Simulation summary

Task: estimate the vdW-DF3-opt2 result for the (100) facet of beta-BMo (d_slab = 6.3 Å).
Answer: work function 4.7 eV